DFT results

| Compound | Symmetry | System | Theory | Result |
|---|---|---|---|---|
| delta-H$_{3}$AlO$_{3}$ | - | -2% isotropic strain within the (001) plane | PBE | longest H bond length in the first coordination shell 1.006 Å; relative change in the (001) interplanar spacing 0.382 % |
| orthorhombic BiCuH$_{4}$ | Cmmm | 1 GPa | PBE+D3(BJ) | longest H bond length in the first coordination shell 2.140 Å; ΔV/V -1.889 % |